We ran GGA-PBEsol on Al<sub>2</sub>InN<sub>6</sub>Y<sub>3</sub> (P3m1) and found that its formation energy referenced to the P3m1 phases of YAlN<sub>2</sub> and YInN<sub>2</sub> is 14.49 meV/atom and its directional harmonic mean hole mass ⟨1/m<sub>h</sub>*⟩⁻¹ is 0.504 m_e.